DFT results

DFT-r2SCAN predicts that rutile GeO2 (P42/mnm) with Nb on 4.17% of the Ge sites (1.5×10²¹ cm⁻³) (periodic array of neutral dopants, at the undoped r2SCAN lattice, site symmetry mmm) (remark: not checked against measurements) has an interatomic distance from Nb averaged over its first nearest neighbors (1NN) of 1.998 angstrom, a d_min(Nb–NN) of 1.989 angstrom, a length of the longest bond between niobium and its nearest neighbours of 2.002 angstrom, a displacement of the Nb atom from its ideal lattice site of 0.00 angstrom, a net magnetic moment per dopant of 1 μB and an average first-nearest-neighbor (1NN) distance at the host site prior to substitution of 1.888 angstrom.
DFT-r2SCAN gives heavily doped β-Ga2O3 (C2/m) in which Nb occupies 1.67% of the Ga positions (N_Nb = 6.3×10²⁰ cm⁻³) (supercell with periodic neutral dopants, first shell 6 O, lattice vectors of the undoped host (r2SCAN), mirror (m) site symmetry) (remark: not checked against measurements) an interatomic distance from Nb averaged over its first nearest neighbors (1NN) of 2.061 angstrom, a d_min(Nb–NN) of 1.971 angstrom, a length of the longest bond between niobium and its nearest neighbours of 2.155 angstrom, a displacement of the Nb atom from its ideal lattice site of 0.05 angstrom, a net magnetic moment per dopant of 1.07 μB and an average first-nearest-neighbor (1NN) distance at the host site prior to substitution of 1.998 angstrom.